Formula; Symmetry; System; Theory; Remark; Substitutional energy [eV]
ordered Zr0.8Ti0.2C; C2/m; Hf-on-Zr substitution (site 1 of 2), on 1 of 12 sublattice sites; r2SCAN meta-GGA; -; -0.15
InGa3Se4; Pmm2; Sb substituting for Se (site 2 of 4), 1 in 16; HSE06+D3(BJ); doubtful: it includes the strain energy of another functional's geometry; 2.51
Pb8SSe6Te; Cmmm; P-on-Se substitution (site 2 of 2), on 1 of 12 sublattice sites; MACE-MPA-0 (machine-learned potential); -; 1.85
Ag6Mo2O7F3Cl; P3m1; S substituting for O (site 2 of 3), 1 in 14; HSE06 hybrid DFT; doubtful: it includes the strain energy of another functional's geometry; 1.75
La3NTe3; C2/m; P-on-N substitution, on 1 of 4 sublattice sites; r²SCAN+D3(BJ)-ATM; -; 2.22
Ga6As5Sb; Pmm2; Sn substituting for As (site 2 of 3), 1 in 20; DFT (PBEsol); doubtful; 1.26
CdIn2Se4; Fmm2; Sn-on-In substitution (site 2 of 2), on 1 of 8 sublattice sites; r²SCAN+rVV10; -; 1.41
TiAl2; I41/amd; Zr substituting for Ti, 1 in 8; MS1; doubtful: it includes the strain energy of another functional's geometry; -0.15
B2 TmCd; -; In-on-Cd substitution, on 1 of 16 sublattice sites; SevenNet-0 (machine-learned potential); -; -0.30
ScHfSb; P4/nmm; Mg-on-Sc substitution, on 1 of 8 sublattice sites; PET-OMAD-S (machine-learned potential); -; 1.12
TaRuCu2; I4/mmm; Co-on-Ru substitution, on 1 of 9 sublattice sites; r2SCAN meta-GGA; -; 0.71
Sc2Pt3CuSi4; P-4m2; Ag-on-Pt substitution (12-fold site), on 1 of 12 sublattice sites; DFT (PBEsol); -; 1.82
WPd7; I4/mmm; Pt-on-Pd substitution (next to 8 Pd and 4 W), on 1 of 28 sublattice sites; PET-MAD-S 1.6 (machine-learned potential); -; -0.34
SnPtGe; F-43m; Al-on-Ge substitution, on 1 of 8 sublattice sites; HSE06 hybrid DFT; doubtful; -1.14
ordered Sr0.75Ca0.25Ag; P4/mmm; Pb-on-Ag substitution, on 1 of 16 sublattice sites; vdW-DF-cx; doubtful: it includes the strain energy of another functional's geometry; -0.86
Mn2CoAl; F-43m; Na-on-Mn substitution (next to 4 Co and 4 Mn), on 1 of 16 sublattice sites; DFT (PBEsol); doubtful: the cells may be in different spin or electronic states, so their differences needn't come from the stated change; 5.70
YCuS2; P2_12_12_1; N-on-S substitution (site 1 of 2), on 1 of 16 sublattice sites; r²SCAN+D3(BJ); doubtful: it includes the strain energy of another functional's geometry; 2.48
kesterite-type Cu2ZnSnS4; -; Ag-on-Zn substitution, on 1 of 4 sublattice sites; r²SCAN+rVV10+SOC; doubtful: it includes the strain energy of another functional's geometry; 1.69
PbBiO2F; P2_1/m; Sn-on-Pb substitution, on 1 of 6 sublattice sites; DFT-LDA; doubtful: it includes the strain energy of another functional's geometry; -0.26
In2GaAl3Sb6; Pmm2; Sn-on-Al substitution (site 1 of 2), on 1 of 6 sublattice sites; MS0; doubtful: it includes the strain energy of another functional's geometry; 1.10
Hf2MoZn2; Cmmm; Ti-on-Mo substitution, on 1 of 7 sublattice sites; rev-vdW-DF2; doubtful: it includes the strain energy of another functional's geometry; 0.12
ZrSnS2Se2; C2/m; Pt-on-Sn substitution, on 1 of 6 sublattice sites; r²SCAN+D3(BJ); -; 0.22
BaGe2; Pnma; La-on-Ba substitution (9-fold site), on 1 of 16 sublattice sites; r²SCAN+D3(BJ); -; 0.38
TaCoSi; Pnma; Al-on-Si substitution, on 1 of 8 sublattice sites; r2SCAN meta-GGA; -; 1.43